First-principles data

gaseous Si2⁻, doublet, anion of: disilicon
functional: ωB97X-D3(BJ)
Hirshfeld net atomic charge on each silicon: -0.50 e
Hirshfeld spin population per Si atom: 0.50